First-principles data

With LAK on r2SCAN geometries, we obtain for an O atom (bonded to 4 Ga; to 3 Ga without the defect; 3.85 Å from the defect) at an O vacancy (charge +2; the missing O was bonded to 2 Ga and 1 Zn; nearest metals Ga at 1.6 Å, Ga at 2.4 Å, Zn at 2.8 Å, Ga at 3.4 Å and Ga at 3.6 Å) in amorphous Ga-Zn oxide (Ga:Zn = 5:1) (remark: such values missed their lab check; a learned potential made the glass) a quadrupole coupling C_Q of ¹⁷O of 2.03 MHz.
Calculations on an O atom (bonded to 2 In and 2 Zn; 3.93 Å from the defect) at an O vacancy with one H 2.9 Å away (charge -1; as H on metal; the missing O was bonded to 2 In, 1 Ga and 1 Zn; the metals nearest to the vacant site are In at 1.4 Å, Ga at 1.7 Å, In at 2.5 Å, Zn at 2.5 Å and In at 3.6 Å) in amorphous multicomponent oxide with In, Ga and Zn cations in a mole ratio of 3:1:1 with LAK on r2SCAN geometries (remark: such values missed their lab check; a learned potential made the glass; metals trap two of the electrons, and in HSE06 such forms are almost never as stable as charge +1) yield a quadrupole coupling C_Q of ¹⁷O of -2.09 MHz.
With harmonic transition-state theory on r2SCAN+rVV10//rev-vdW-DF2, we obtain for the reaction cyclo[CH2CH2CH2CH2CH2]* → cyclo[CH2CH2CH2CH2CH]* + H* on Mo/Si-terminated tetragonal MoSi2(110) (remark: the same calculation in rev-vdW-DF2 missed its lab check on barriers) a log10 of the forward rate constant in s⁻¹ (200 °C) of 2.1, a log10 of the forward rate constant in s⁻¹ (300 °C) of 3.9, a log10 of the forward rate constant in s⁻¹ (400 °C) of 5.1, a log10 of the backward rate constant in s⁻¹ (300 °C, per site at unit coverages) of 6.8 and a log10 of the reaction probability per collision from the gas (300 °C) of -6.6.
With r2SCAN+rVV10 on r2SCAN geometries, we obtain for brittle cleavage parallel to the (110) crystallographic plane of barium tin oxide (BaSnO3) (space group #221) (cubic perovskite phase, stepped separation surface modelled in a 5.84 Å × 8.27 Å cell) (remark: not checked against measurements; may depend on the slab's thickness) a relaxed work of separation (both faces together, for the lowest structure found in r2SCAN) of 3.27 J/m².
With r2SCAN+rVV10, we obtain for a Cl atom (in a molecule with no bond to the surface; bonded to Si; one of 6 alike) of intact adsorbed Si2Cl6 on bare (111)-oriented iridium surface (coverage = 0.98/nm2) (remark: at best metastable, as a reacted form is lower) a bond length Cl-Si of 2.04 Å and a height above the adsorbate-free surface's top heavy atom of 3.4 Å.
Calculations on the reaction PH3(g) → PH2* + H* (dissociative adsorption) at the two atoms of one dimer (bare As and bare As) on c(4×4)β reconstruction of clean AlAs(001) (the block's centre dimer, cell area 1.28 nm²) with rev-vdW-DF2//r2SCAN+rVV10 (remark: not checked against measurements; other bonds change too) yield a reaction energy (from the separated reactants to the product) of 1.05 eV.
Calculations on a Ru interstitial (Ru(i)) in ordered AlSb0.5As0.5 (space group #115) (ordered alloy) with DFT-HSE06 (remark: a lower state may be missing; this method missed its lab check on levels) yield an emission width at 300 K (hole capture at charge 0) of 0.22 eV.
Calculations on the reaction Si-O + NH3 → Si-NH2 + H-O of one molecule with one Si-O bond in densified form of amorphous SiO2 (in the product state after cleavage of one typical Si–O bond (length 1.62 Å, Si–O–Si angle 125°, Si center bound to 4 O, departing O to 2 Si)) with r2SCAN+rVV10 (remark: the glass is a bond-switching model; other bonds change too) yield a distance from the attacked Si to the leaving O of 2.76 Å, a distance from the attacked Si to the molecule's N of 1.78 Å, a distance from the molecule's N to the transferred H of 3.23 Å and a distance from the leaving O to the transferred H of 0.96 Å.
Calculations on the C–Si complex (CO–SiHf) in o-HfO2 (space group #29) (charge -2, at a 4-fold site of O, C1 symmetry, local vibrational mode: the highest of 2, mainly a stretch of Si-C) with RPBE at r2SCAN's lattice (remark: its lab check passed, but had no case like this) yield a harmonic wavenumber of 861 cm-1.
With DD-RSH-CAM, we obtain for an Au dopant on a Ca site (AuCa) in calcium fluoride (CaF2) (space group #225) (remark: spin-orbit coupling matters here, and is left out; less sure for a partly filled d or f shell; the carriers may be the host's own; a charge may not be stable; the host's gap may be too wide; this method missed its lab check) a transition level above valence band (+3/+2) of 2.69 eV, a transition level below conduction band (+3/+2) of 10.65 eV, a transition level above valence band (+2/+1) of 3.10 eV and a transition level below conduction band (+2/+1) of 10.24 eV.
With DFT-r2SCAN, we obtain for Hf segregant at the Σ11 (113)[1-10] STGB in fcc Cu (one solute per 0.85 nm² of boundary area) (remark: only its sign was checked against measurements) a Rice-Wang change in the work of separation per solute atom (negative if embrittling) (solute left where the cleavage finds it) of 0.57 eV and a change in the work of separation per area (solute left where the cleavage finds it) of 0.11 J/m².
With HSE06 ΔSCF on r2SCAN+rVV10 geometries, we obtain for an N atom (bonded to 2 C and Si, and to Al of the surface; N-C 1.49 Å, N-Si 1.79 Å, N-surface Al 2.22 Å) of intact adsorbed SiMe2(NMe2)2 on amorphous Al2O3 surface with F at an areal density of 7.2 atoms/nm² (coverage = 0.90/nm2) (remark: its lab check passed, but had no case like this; one small patch, and a learned potential made the glass; the surface is metastable, as it has a lower form) a core-level N 1s binding energy (from the vacuum level of the adsorbate-free surface, calibrated to one measured line) of 406.36 eV.
Calculations on the Ca–Li complex (CaAl–LiAl) in 2H-AlN (charge -2, spin 1/2, about Cs symmetry, nucleus: Al with 4 N at 1.83 to 1.90 Å, 1.83 Å from the atom with the most spin, mean of 2 alike) with DFT-HSE06 (remark: the isotropic part lacks core polarization) yield a principal ²⁷Al hyperfine value (smallest in size) of -28.8 MHz, a principal ²⁷Al hyperfine value (middle in size) of -31.3 MHz and a principal ²⁷Al hyperfine value (largest in size) of -31.5 MHz.
With TASK, we obtain for a Si vacancy near the interface of SiO2 on the polar faces of 4H-SiC (model 3) (in 4H-SiC at 0.6 Å from interface 1, the Si-face (0001) side contacting SiO2, (3C, 1O)-coordinated site) (remark: one site in one model; shallow levels aren't counted; the defect moves or rebonds away from this site; includes a wider rearrangement of the stack; its rebonding leaves an atom further out short of a bond; a broken-symmetry spin state) a stable charge with the Fermi level at the VBM of 4H-SiC of 2 e and a stable charge with the Fermi level at the CBM of 4H-SiC of -3 e.
With RPBE on r2SCAN geometries, we obtain for solute Rh atoms in titanium silicide (TiSi2) (space group #63) (rich limits from the elemental reference phases or the onset of spontaneous vacancy formation, neglecting secondary compound phases) (remark: the same calculation in r2SCAN missed its lab check) an equilibrium activation energy of diffusion by Ti vacancies, from its most stable site (Ti-rich) of 9.15 eV, an equilibrium activation energy of diffusion by Si vacancies, from its most stable site (Ti-rich) of 1.30 eV, an equilibrium activation energy of diffusion by Ti vacancies, from its most stable site (Si-rich) of 5.70 eV and an equilibrium activation energy of diffusion by Si vacancies, from its most stable site (Si-rich) of 1.99 eV.
With HSE06 (partly with r2SCAN force constants) + T-matrix and Boltzmann transport, we obtain for a Cu dopant on a Ga site (CuGa) in corundum-type Ga2O3 (charge state 0, 2 unpaired spins, isotropic average) (remark: the same calculation in r2SCAN missed its lab check; leaves out scattering by the defect's spin or reorientation) a lattice thermal conductivity at 300 K (1e17 defects/cm³) of 14.7 W/(m K), a lattice thermal conductivity at 300 K (1e18 defects/cm³) of 14.7 W/(m K), a lattice thermal conductivity at 300 K (1e19 defects/cm³) of 14.7 W/(m K), a lattice thermal conductivity at 300 K (1e20 defects/cm³) of 14.5 W/(m K) and a lattice thermal conductivity at 300 K (1e21 defects/cm³) of 13.1 W/(m K).